DFT results

* TaIr2In (I4/mmm): DFT (r2SCAN) ρ(300 K) 22.5 μΩ cm
* Na3Ag3Sb2 (R-3m), -1% uniaxial strain parallel to [0001]: r2SCAN0 calculated energy band gap 1.60 eV
* Cu2HgPbSe4 (I-42m): DFT (r2SCAN) density ρ 6.912 g/cm3, average distance from each atom to its closest neighbor 2.486 angstrom, a-axis lattice constant 5.903 angstrom, lattice constant c 11.73 angstrom, average distance from the Pb site to its 4 nearest neighbors 2.733 angstrom
* CaTl2I4 (C2/m), -3.6% uniaxial strain along [010], other dimensions held: DFT (PBEsol) (remark: without LO-TO splitting) highest-frequency Γ mode without LO–TO splitting 195 cm⁻¹
* Pb3S2Se (Immm): DFT (PBEsol) a-axis lattice constant 4.213 angstrom, unit-cell parameter b 5.968 angstrom, lattice constant c 12.65 angstrom, density ρ 7.987 g/cm3, average distance from each atom to its closest neighbor 2.951 angstrom
* Ag2CdVS2Te2 (Fmm2): PET-OMat-S (machine-learned potential) formation energy -0.31 eV/atom
* B3 BeS, -1.5% (110) biaxial strain: DFT (PBEsol) mean atomic volume 13.8 Å³/atom
* Ca2PdZn2 (C2/m): hybrid DFT (HSE06) calculated energy band gap 0.00 eV
* MgZrO3 (R-3c): DFT (PBEsol) (remark: without LO-TO splitting) highest-frequency Γ mode without LO–TO splitting 744 cm⁻¹
* Y2Cu2Te (P-6m2): DFT (PBEsol) a-axis lattice constant 4.082 angstrom, lattice constant c 7.746 angstrom, density ρ 6.426 g/cm3, average distance from each atom to its closest neighbor 2.758 angstrom
* CrPt5 (P4/mmm): AM05 calculated energy band gap 0.00 eV
* PdP2 (C2/c), -1.6% uniaxial strain parallel to [001]: evGW0@r2SCAN calculated Eg^dir 0.955 eV
* SrZn2InSi (I4mm): PET-OMat-S (machine-learned potential) B0 50 GPa
* PbCdSn2Se4 (P2/m): DFT (LDA) (remark: without LO-TO splitting) highest-frequency Γ mode without LO–TO splitting 154 cm⁻¹
* In2Al5P3As4 (R3m), -1.5% uniaxial strain parallel to [0001]: DFT (PBEsol) static dielectric constant κ 12.0
* TiTaNb2Mo4 (R-3m): r2SCAN+rVV10 (remark: doubtful: it includes the strain energy of another functional's geometry) formation energy -0.11 eV/atom
* magnesite (MgCO3) (R-3c), at 5 gigapascals: DD-r2SCANH calculated Eg^dir 9.894 eV
* Sc2HfTe4 (Cmmm), +2% (001) biaxial strain: hybrid DFT (HSE06) mean atomic volume 28.5 Å³/atom
* LaYPd4Al2 (P-6m2): DFT (r2SCAN) ρ(300 K) 17.8 μΩ cm
* InYO2 (R-3m): DFT (PBEsol) formation energy -1.68 eV/atom
* TaNbW8Mo2 (Cm): DFT (PBEsol) (remark: doubtful: it relaxed to a cell whose proportions differ from the given one's by over 8%) mean atomic volume 15.9 Å³/atom
* RhPt5 (Cmmm), -3% (010) biaxial strain: MACE-MPA-0 (machine-learned potential) (remark: without LO-TO splitting) highest-frequency Γ mode without LO–TO splitting 205 cm⁻¹
* SrRuP (P4/nmm), -0.8% (001) biaxial strain: DFT (r2SCAN) mean atomic volume 24.2 Å³/atom
* double perovskite Sr2AlTaO6, -2.4% uniaxial strain parallel to [001]: DFT (PBEsol) strain-induced change in total energy 6.303 meV/atom, uniaxial stress (+ tensile, − compressive) -7.244 GPa
* CuSnBi (F-43m): HSE12 calculated energy band gap 0.00 eV
* Ti2VSi2 (P4/mbm), -0.5% uniaxial strain parallel to [110]: DFT (r2SCAN) a-axis lattice constant 6.432 angstrom, lattice constant c 3.480 angstrom, density ρ 4.678 g/cm3, average distance from each atom to its closest neighbor 2.449 angstrom, min. Ti–1NN distance 2.502 angstrom, longest Ti–X distance (X = first-shell neighbor) 2.623 angstrom
* Cs2LaBiS4 (P2/m): hybrid DFT (HSE06) calculated Eg^dir 2.792 eV
* N2O (Pnma): PBEsol+D3(BJ) mean atomic volume 15.7 Å³/atom
* NbRh2Al3 (P4/mmm): r2SCAN+rVV10 mean atomic volume 14.3 Å³/atom
* Ru2Ga2Ge (P-3m1): MACE-MPA-0 (machine-learned potential) mean atomic volume 16.1 Å³/atom
* Ru4Ni3PdP4 (P-43m): SevenNet-0 (machine-learned potential) B0 209 GPa
* Nb3Mn2Fe (P4/mmm): DFT (r2SCAN) elastic constant C13 139.6 GPa, elastic constant C33 334.6 GPa, elastic constant C44 72.98 GPa, maximum site-projected spin moment 1.788 μ_B, VRH Poisson's ratio 0.322, longitudinal sound speed in the polycrystalline material 6.172 km s⁻¹